First-principles data

HSE06 predicts that Tc at a substitutional site (Tc_Ge) in Ge (most favourable atomic arrangement for each defect charge) has a one third of the trace of the isotropic elastic dipole tensor, Tr(P)/3, in the -1 charge state with the Fermi energy at the valence-band edge (positive if the defect expands the lattice) of -0.6 eV.